Computed values

formula & case & theory & remark & Ir 4f7/2 core-level binding energy (CLBE, Fermi-level reference, aligned to one measured peak) [eV] & ΔBE(Ir 4f7/2) vs. the substrate peak [eV] \\
\hline
adsorbate-free Ir(111) & surface Ir atom (bonded to H and 9 Ir, and to B of the adsorbate; 0.1 Å above the adsorbate-free surface's top heavy atom; one of 3 alike) beside intact adsorbed BH3, surface coverage 0.98 nm⁻² & PBEsol ΔSCF on r2SCAN+rVV10 geometries & its lab check passed, but had no case like this; at best metastable, as a reacted form is lower & 60.65 & -0.15 \\